DFT results

At the derived from a search for surface states (r2SCAN) level, orthorhombic ZnGa2SiN4 (space group No. 31) (remark: may differ on a face or cut of like energy) shows a semilocal Eg(surface)/Eg(bulk) of 84 %.
At the derived from a search for surface states (r2SCAN+rVV10) level, rhombohedral Tl3AsS3 (space group No. 160) shows a semilocal Eg(surface)/Eg(bulk) of 100 %.
At the derived from a search for surface states (r2SCAN) level, orthorhombic Ba2(AsO4)Cl (space group No. 57) shows a semilocal Eg(surface)/Eg(bulk) of 96 %.
According to derived from a search for surface states (r2SCAN), cubic ZrTe3O8 (space group No. 206) (remark: may differ on a face or cut of like energy; a learned potential puts a cut that couldn't be used 0.10 J/m² lower; the crystal distorts in a learned potential) has a semilocal Eg(surface)/Eg(bulk) of 77 %.
At the derived from a search for surface states (r2SCAN) level, spinel cadmium aluminum oxide (space group No. 227) shows a semilocal Eg(surface)/Eg(bulk) of 70 %.
According to derived from a search for surface states (r2SCAN), monoclinic strontium metaborate (SrB2O4) (space group No. 14) (remark: may differ on a face or cut of like energy) has a semilocal Eg(surface)/Eg(bulk) of 81 %.
According to derived from a search for surface states (r2SCAN+rVV10), tetragonal ordered BeTe0.5Se0.5 (space group No. 122) (remark: may differ on a face or cut of like energy) has a semilocal Eg(surface)/Eg(bulk) of 90 %.
At the derived from a search for surface states (r2SCAN) level, monoclinic ordered In0.5Ga0.5AlTe3 (space group No. 4) shows a semilocal Eg(surface)/Eg(bulk) of 98 %.
According to derived from a search for surface states (r2SCAN+rVV10), rhombohedral Nd3AsSe3 (space group No. 161) (remark: may differ on a face or cut of like energy; 4f levels left out) has a semilocal Eg(surface)/Eg(bulk) of 99 %.
At the derived from a search for surface states (r2SCAN+rVV10) level, orthorhombic CaAg2Sn2Cl8 (space group No. 34) shows a semilocal Eg(surface)/Eg(bulk) of 100 %.
At the derived from a search for surface states (r2SCAN+rVV10) level, monoclinic AgCuMgSiTe3Se (space group No. 7) shows a semilocal Eg(surface)/Eg(bulk) of 95 %.
At the derived from a search for surface states (r2SCAN) level, monoclinic Al4Ge3O12 (space group No. 12) shows a semilocal Eg(surface)/Eg(bulk) of 73 %.
At the derived from a search for surface states (r2SCAN) level, orthorhombic ordered Mg5.75Zn0.25SbAsN2 (space group No. 25) shows a semilocal Eg(surface)/Eg(bulk) of 100 %.
At the derived from a search for surface states (r2SCAN) level, orthorhombic MgGaAlON2 (space group No. 36) shows a semilocal Eg(surface)/Eg(bulk) of 89 %.
According to derived from a search for surface states (r2SCAN), tetragonal BaHfN2 (space group No. 129) has a semilocal Eg(surface)/Eg(bulk) of 78 %.
According to derived from a search for surface states (r2SCAN+rVV10), monoclinic TlGeCl3 (space group No. 11) (remark: may differ on a face or cut of like energy) has a semilocal Eg(surface)/Eg(bulk) of 100 %.
According to derived from a search for surface states (r2SCAN+rVV10), tetragonal Ca2BiBr (space group No. 141) (remark: a narrow gap among heavy atoms, without spin-orbit coupling) has a semilocal Eg(surface)/Eg(bulk) of 99 %.
At the derived from a search for surface states (r2SCAN) level, monoclinic MgZnAl2GeTe3 (space group No. 7) shows a semilocal Eg(surface)/Eg(bulk) of 99 %.
According to derived from a search for surface states (r2SCAN), monoclinic yttrium orthoarsenate (YAsO4) (space group No. 14) has a semilocal Eg(surface)/Eg(bulk) of 94 %.
At the derived from a search for surface states (r2SCAN) level, celestine (SrSO4) (space group Pnma) (remark: may differ on a face or cut of like energy) shows a semilocal Eg(surface)/Eg(bulk) of 92 %.
At the derived from a search for surface states (r2SCAN+rVV10) level, tetragonal MgBeSe2 (space group No. 122) (remark: may differ on a face or cut of like energy) shows a semilocal Eg(surface)/Eg(bulk) of 100 %.
According to derived from a search for surface states (r2SCAN), monoclinic digallium trisulfide has a semilocal Eg(surface)/Eg(bulk) of 98 %.
According to derived from a search for surface states (r2SCAN), MgZnBe2Se4 (space group Pc) (remark: may differ on a face or cut of like energy) has a semilocal Eg(surface)/Eg(bulk) of 100 %.
At the derived from a search for surface states (r2SCAN) level, orthorhombic zinc silicon diphosphide (ZnSiP2) (space group No. 33) (remark: may differ on a face or cut of like energy) shows a semilocal Eg(surface)/Eg(bulk) of 79 %.
At the derived from a search for surface states (r2SCAN) level, orthorhombic cadmium silicon diarsenide (CdSiAs2) (space group No. 29) (remark: may differ on a face or cut of like energy) shows a semilocal Eg(surface)/Eg(bulk) of 85 %.
According to derived from a search for surface states (r2SCAN), tetragonal BeAl2SiP4 (space group No. 82) has a semilocal Eg(surface)/Eg(bulk) of 69 %.
At the derived from a search for surface states (r2SCAN) level, Sr4Be4(PO4)4(OH)3F (space group P1) (remark: may differ on a face or cut of like energy) shows a semilocal Eg(surface)/Eg(bulk) of 80 %.
According to derived from a search for surface states (r2SCAN+rVV10), GaAlSb2 (space group P-4m2) (remark: may differ on a face or cut of like energy) has a semilocal Eg(surface)/Eg(bulk) of 98 %.
At the derived from a search for surface states (r2SCAN) level, trigonal Ba2(SO4)2·H2O (space group No. 144) (remark: may differ on a face or cut of like energy) shows a semilocal Eg(surface)/Eg(bulk) of 92 %.
At the derived from a search for surface states (r2SCAN+rVV10) level, orthorhombic Ga3PSe3 (space group No. 20) shows a semilocal Eg(surface)/Eg(bulk) of 99 %.
At the derived from a search for surface states (r2SCAN+rVV10) level, MgIn2Te4 (space group Pmn21) shows a semilocal Eg(surface)/Eg(bulk) of 91 %.
According to derived from a search for surface states (r2SCAN), h-MgO (space group P63/mmc) has a semilocal Eg(surface)/Eg(bulk) of 96 %.